Simulation summary

When a dangling-bond center Ga2In≡As• with added F near the interface of Al2O3-capped In0.5Ga0.5As(110) (0.6 Å into the In0.5Ga0.5As from interface 1, the upper (110) face of In0.5Ga0.5As against Al2O3) is calculated with r2SCAN (remark: one site in one model; the defect moves or rebonds away from this site; the site was built around H, so may be tight; a lower structure may be missing; the passivant doesn't stay bonded at the defect; not checked against measurements), the binding energy (positive if bound) relative to interstitial F 8.0 Å into the In0.5Ga0.5As (Fermi level at the VBM of In0.5Ga0.5As) is 1.81 eV, the binding energy (positive if bound) relative to interstitial F 8.0 Å into the In0.5Ga0.5As (Fermi level at mid-gap of In0.5Ga0.5As) is 1.81 eV and the binding energy (positive if bound) relative to interstitial F 8.0 Å into the In0.5Ga0.5As (Fermi level at the CBM of In0.5Ga0.5As) is 1.81 eV.